Computed values

r2SCAN+D3(BJ) gives a Cl atom occupying a Se lattice site in hexagonal HfSSe [P-6m2] (sublattice concentration 1/8) a lattice constant a of 3.563 Å, a lattice constant c of 12.66 Å, a mean distance from the doped site to its 3 nearest neighbours of 2.666 Å and a change in volume per atom of -1.460 %.
PBEsol gives WCoSi4 [P4/mmm] a lattice constant a of 3.522 Å and a lattice constant c of 6.718 Å.